Ba31YO31N [C2/m]
functional: PBEsol
shear modulus: 36 GPa
Young's modulus: 94 GPa

monoclinic ordered Hg0.75Zn0.25F [No. 14]
functional: r2SCAN+rVV10
shear modulus: 19 GPa
Young's modulus: 52 GPa

monoclinic CdS [No. 12]
functional: r2SCAN+rVV10
shear modulus: 12 GPa
Young's modulus: 34 GPa
experiment: CdS (P63mc): Young's modulus 45 GPa; CdS (hexagonal, P63mc): shear modulus 15 GPa (polycrystal, 293 K)

rhombohedral Sn2Zr3N2 [No. 166]
functional: r2SCAN
shear modulus: 88 GPa
Young's modulus: 217 GPa

LuY2CuO6 [P-1]
functional: r2SCAN
shear modulus: 72 GPa
Young's modulus: 189 GPa

orthorhombic Zn5Ni4MgGe2 [No. 74]
functional: r2SCAN+rVV10
shear modulus: 58 GPa
Young's modulus: 152 GPa

triclinic Cu4Ag3O8 [No. 2]
functional: r2SCAN
shear modulus: 18 GPa
Young's modulus: 49 GPa

L10 NiFe
functional: r2SCAN
shear modulus: 83 GPa
Young's modulus: 219 GPa

orthorhombic Ni2ThY2 [No. 58]
functional: r2SCAN
shear modulus: 22 GPa
Young's modulus: 59 GPa

monoclinic BeZnSi2N4 [No. 7]
functional: r2SCAN
shear modulus: 147 GPa
Young's modulus: 362 GPa

orthorhombic TiGdO3
functional: r2SCAN+U
shear modulus: 76 GPa
Young's modulus: 200 GPa

hexagonal TaHf2RbN4 [No. 186]
functional: r2SCAN
shear modulus: 100 GPa
Young's modulus: 250 GPa

MgZn7Sc4Ti8Ta4O40 [P2]
functional: r2SCAN
shear modulus: 64 GPa
Young's modulus: 172 GPa

triclinic W7TaMnCa7O32 [No. 1]
functional: r2SCAN+U+rVV10
shear modulus: 33 GPa
Young's modulus: 87 GPa

tetragonal Ni4SrK2Ge4 [No. 139]
functional: r2SCAN
shear modulus: 10 GPa
Young's modulus: 24 GPa

pašavaite (Pb2Pd3Te2)
functional: r2SCAN+rVV10
shear modulus: 21 GPa
Young's modulus: 55 GPa